formula  symmetry  functional  magnetic moment [Bohr magnetons per atom]
CoPt2Ni  Cmmm  DFT-PBEsol  0.9